compound & case & method & remark & nuclear quadrupole coupling constant C_Q of ¹⁷O [MHz] \\
\hline
amorphous In-Ga-Zn oxide (In:Ga:Zn = 3:1:1) & O atom (bonded to 1 In, 1 Ga and 1 Zn; 3.27 Å from the defect) at interstitial H (charge -1; as a hydroxyl; nearest metals Ga at 2.4 Å, Zn at 2.7 Å, Ga at 2.8 Å, Zn at 2.8 Å and Zn at 3.0 Å) & LAK on r2SCAN geometries & such values missed their lab check; a learned potential made the glass; it may ionize in a larger cell; metals trap two of the electrons, and in HSE06 such forms are almost never as stable as charge +1; includes a lasting rearrangement of the glass & 5.09 \\